LaRuSiN in P4/nmm by r2SCAN -> interband ε2 (3 eV) 9.0, interband ε2 (5 eV) 7.4
ZrRhAs in Pnma by r2SCAN -> interband ε2 (0.5 eV) 31, interband ε2 (0.75 eV) 23, interband ε2 (1 eV) 24, interband ε2 (1.25 eV) 31, interband ε2 (1.5 eV) 32, interband ε2 (2 eV) 23
D022 TaPd₃ by r2SCAN -> interband ε2 (0.5 eV) 1.2, interband ε2 (0.75 eV) 7.9, interband ε2 (1 eV) 11, interband ε2 (1.25 eV) 16, interband ε2 (1.5 eV) 21, interband ε2 (2 eV) 25
Ba₂Pd₄Sn₃ in Cmce by r2SCAN -> interband ε2 (0.5 eV) 88, interband ε2 (0.75 eV) 48, interband ε2 (1 eV) 28, interband ε2 (1.25 eV) 21, interband ε2 (1.5 eV) 16, interband ε2 (2 eV) 11